Calculated properties

crystal & system & method & remark & relative contribution of the named vibration to the band [%] \\
\hline
a-SiO2 with 4.1 surface OH sites per nm² & band of the bend of OH bonded to Si (mixed with the motion of the slab's own bonds; the higher in wavenumber of 2 such; one mode per cell) at the reacting site before the step O-H* + SiPh(OMe)3 → O-SiPh(OMe)2* + MeOH, 1.5 nm² per periodic cell & r²SCAN+rVV10 & one small patch, and a learned potential made the glass; less sure, as it couples to atoms that were held & 66 \\
pristine Mo(110) & band of the rock of CH3 bonded to N (the highest in wavenumber of 4 such; one mode per cell) at the reacting site before the step NMe2* → MeN=CH2* + H* (earlier: NMe2 is adsorbed alone), 1.1 nm² per periodic cell & r²SCAN+rVV10 & - & 74 \\
a-InGaZnO4 with 6.9 surface OH sites per nm² & band of the bend of OH bonded to Al and Zn (mixed with the bend of OH bonded to two Zn; the higher in wavenumber of 2 such; one mode per cell) at the reacting site after the step O-AlCl2* + H2O → O-AlCl(OH)* + HCl (earlier: AlCl3 monomer binds at O-H and loses Cl as HCl), 1.2 nm² per periodic cell & r²SCAN+rVV10 & one small patch, and a learned potential made the glass; noisy force constants; the product may have lower forms & 52 \\
pristine Ru(0001) & band of the rock of CH3 bonded to C (mixed with the twist of CH2 bonded to C and Zn; the highest in wavenumber of 4 such; one mode per cell) at the reacting site after the step ZnEt2 → ZnEt* + Et*, 1.0 nm² per periodic cell & r²SCAN+rVV10 & the product may have lower forms & 46 \\